1. orthorhombic calcium sulfite (CaSO3) [Pnma, No. 62]: HSE06 calculated least direct gap 6.22 eV
2. Lu2InC [P63/mmc]: r2SCAN root-mean-square Fermi velocity 5.25 10⁵ m/s, plasma frequency along a 4.52 eV, plasma frequency along b 4.52 eV, plasma frequency along c 0.56 eV
3. γ-InSe [R3m], (11-20) surface: r2SCAN+rVV10 surface energy 0.8 J/m²
4. InAlO3 [P63/mmc]: r2SCAN volume 11 Å³ per atom